Within r²SCAN, monoclinic Ti₃Nb₃Ta₂C₆ (Pm, #6) is found to have an average distance from Ti to its 5 nearest neighbors of 2.179 Å and an average distance from Nb to its 5 nearest neighbors of 2.186 Å.